| Formula | Case | Functional | Shortest bond length C-H [Å] | Longest bond length C-H [Å] | Bond length C-C [Å] |
|---|---|---|---|---|---|
| silanol-terminated SiO2 (α-cristobalite, (101) face) with 4.9 single ≡Si–OH sites per nm² | C atom (bonded to 3 H and C; 1.6 Å above the adsorbate-free surface's top heavy atom; one of 2 alike) of intact adsorbed GaEt3, θ = 0.61 nm⁻² | r2SCAN+rVV10 | 1.09 | 1.10 | 1.53 |